DFT results

Au3 Cu2 K1 in #191; r2SCAN; heat of formation -0.15 eV/atom
Sc4Rh7Si6 in Im-3m; PBEsol; heat of formation -1.12 eV/atom
Al1 Co1 Ga1 O4 in #74; r2SCAN+U; heat of formation -2.39 eV/atom
Na2 O6 Te1 V1 in #46; r2SCAN; heat of formation -1.86 eV/atom
Bi3 Mg5 Sb1 Zn1 in #156; HSE06+D3; heat of formation -0.29 eV/atom
MnNb2S4 in Pnnm; r2SCAN+rVV10; heat of formation -1.32 eV/atom
Ag1 Cl2 Cs1 in #10; r2SCAN; heat of formation -1.40 eV/atom
O6 V2 W1 in #162; r2SCAN+rVV10; heat of formation -2.57 eV/atom